r²SCAN+rVV10//rev-vdW-DF2 gives the reaction Co(CH2CHCH2)* → Co* + CH2CHCH2* on Co/Si-terminated CoSi(100) precovered with 15.4 Si per nm² (1.17 nm² cell) (remark: this method puts whole depositions too far uphill; the surface itself rearranges; the layer rearranges into a higher form than its reference, and a lower one may exist; the slab's lower magnetic state isn't used) a reaction energy (each species adsorbed separately) of -1.40 eV.